{"formula": "Mg2HgZnS4", "sg": "I-42m", "xc": "r²SCAN", "hole effective mass in the ab plane [m_e]": 0.99, "c-axis hole effective mass [m_e]": 1.3}